Calculated properties

r2SCAN+SOC run on K2PdAs2 in Cmcm (remark: The undoped crystal's own electrons and holes change the coefficient by 10 μV/K or more up to 10¹⁸ per cm³ at 600 K and up to 10¹⁹ at 900 K, and the second set's often at heavier doping and lower temperature too. Those values hang on the gap, and on giving electrons and holes the same relaxation time. r2SCAN usually makes a gap too narrow. HSE06 gives these bands a gap of 1.53 eV) finished: undoped carriers of each sign (600 K) = 1.5e+17 per cm³, undoped carriers of each sign (900 K) = 3.7e+18 per cm³
HSE06+SOC run on CdZn2Te3 in Cc finished: undoped carriers of each sign (900 K) = 3.6e+14 per cm³
r2SCAN+SOC run on Ba4SrSn5O15 in P4/mmm, no. 123 finished: undoped carriers of each sign (900 K) = 3.7e+15 per cm³
HSE06+SOC run on CuInTeS in Cc, no. 9 finished: undoped carriers of each sign (600 K) = 8.2e+14 per cm³, undoped carriers of each sign (900 K) = 4.6e+16 per cm³
r2SCAN+SOC run on rock-salt lanthanum monophosphide in Fm-3m, no. 225 (remark: The undoped crystal's own electrons and holes change the coefficient by 10 μV/K or more up to 10¹⁹ per cm³ at 300 K, up to 10²⁰ at 600 K and up to 10²⁰ at 900 K, and the second set's often at heavier doping and lower temperature too. Those values, of which some even have their sign reversed, hang on the gap, and on giving electrons and holes the same relaxation time. r2SCAN usually makes a gap too narrow. HSE06 gives these bands a gap of 0.07 eV) finished: undoped carriers of each sign (300 K) = 3.8e+18 per cm³, undoped carriers of each sign (600 K) = 2.1e+19 per cm³, undoped carriers of each sign (900 K) = 5.4e+19 per cm³
r2SCAN+SOC run on Zn4O3S in I-42m finished: undoped carriers of each sign (900 K) = 2.2e+16 per cm³
r2SCAN+SOC run on KTlO2 in R-3m (remark: The undoped crystal's own electrons and holes change the coefficient by 10 μV/K or more up to 10¹⁸ per cm³ at 900 K, and the second set's often at heavier doping and lower temperature too. Those values hang on the gap, and on giving electrons and holes the same relaxation time. r2SCAN usually makes a gap too narrow. HSE06 gives these bands a gap of 2.04 eV) finished: undoped carriers of each sign (900 K) = 7.9e+16 per cm³
r2SCAN+SOC run on ThGa2 in P6/mmm (remark: The undoped crystal's own electrons and holes change the coefficient by 10 μV/K or more up to 10²¹ per cm³ at 300 K, up to 10²¹ at 600 K and up to 10²¹ at 900 K, and the second set's often at heavier doping and lower temperature too. Those values, of which some even have their sign reversed, hang on the overlap, and on giving electrons and holes the same relaxation time. r2SCAN can close a real gap) finished: undoped carriers of each sign (300 K) = 5.8e+20 per cm³, undoped carriers of each sign (600 K) = 6.4e+20 per cm³, undoped carriers of each sign (900 K) = 7.4e+20 per cm³
r2SCAN+SOC run on Na3Bi in Fm-3m (remark: The undoped crystal's own electrons and holes change the coefficient by 10 μV/K or more up to 10¹⁹ per cm³ at 300 K, up to 10²⁰ at 600 K and up to 10²⁰ at 900 K, and the second set's often at heavier doping and lower temperature too. Those values, of which some even have their sign reversed, hang on the gap, and on giving electrons and holes the same relaxation time. r2SCAN can close a real gap. HSE06 gives these bands no gap) finished: undoped carriers of each sign (300 K) = 1.2e+18 per cm³, undoped carriers of each sign (600 K) = 4.8e+18 per cm³, undoped carriers of each sign (900 K) = 1.3e+19 per cm³
r2SCAN+SOC run on Cu2CdSnSeS3 in Cm, no. 8 (remark: The undoped crystal's own electrons and holes change the coefficient by 10 μV/K or more up to 10¹⁸ per cm³ at 300 K, up to 10¹⁹ at 600 K and up to 10²⁰ at 900 K, and the second set's often at heavier doping and lower temperature too. Those values, of which some even have their sign reversed, hang on the gap, and on giving electrons and holes the same relaxation time. r2SCAN usually makes a gap too narrow. HSE06 gives these bands a gap of 0.97 eV) finished: undoped carriers of each sign (300 K) = 7.4e+16 per cm³, undoped carriers of each sign (600 K) = 2.1e+18 per cm³, undoped carriers of each sign (900 K) = 9e+18 per cm³
HSE06+SOC run on HgCd4Se5 in R3m finished: undoped carriers of each sign (600 K) = 2.4e+15 per cm³, undoped carriers of each sign (900 K) = 8e+16 per cm³
r2SCAN+SOC run on CdAlBiTe in R3m, no. 160 (remark: The undoped crystal's own electrons and holes change the coefficient by 10 μV/K or more up to 10¹⁸ per cm³ at 300 K, up to 10¹⁹ at 600 K and up to 10¹⁹ at 900 K, and the second set's often at heavier doping and lower temperature too. Those values, of which some even have their sign reversed, hang on the gap, and on giving electrons and holes the same relaxation time. r2SCAN can close a real gap. HSE06 gives these bands a gap of 0.08 eV) finished: undoped carriers of each sign (300 K) = 2.1e+17 per cm³, undoped carriers of each sign (600 K) = 9.8e+17 per cm³, undoped carriers of each sign (900 K) = 2.8e+18 per cm³